DFT results

compound	space group	system	theory	result
Zr3Si3P8	No. 174	at 10 GPa	r2SCAN	atomic volume 18 Å^3/atom
ZrSSe	P63mc	on the lattice of MoSSe	LDA	density of states within about 0.2 eV of the Fermi energy 0.762 states/eV per atom